{"compound": "AlN", "system": "point defect Co_{Al}, charge 0, spin 2, about Cs symmetry, nucleus: Al with 4 N at 1.88 to 1.90 Å, 3.12 Å from the atom with the most spin, mean of 2 alike", "method": "DD-PBE0 on HSE06 geometries", "²⁷Al CQ [MHz]": 1.44, "spin-up minus spin-down electron count in the atom's Voronoi cell [electrons]": 0.008}